Simulation summary

formula; space group; functional; magnetic moment per atom [μB per atom]
Ca2Mn2AuP3; P3m1; r2SCAN+rVV10; 0.01
La2Ge5Si; Amm2; r2SCAN+rVV10; 0.00
CaZn2Sb2; P-3m1; r2SCAN+rVV10; 0.00
LuSCl; Pbcn; r2SCAN+D4; 0.00
Li2Pd2Al; R-3m; r2SCAN meta-GGA; 0.00
YAgHg; P-6m2; r2SCAN+rVV10; 0.00
Na3Sb(AsF6)2F6; R-3; r2SCAN meta-GGA; 0.00
CsY3Zn4Te2; P-6m2; r2SCAN meta-GGA; 0.00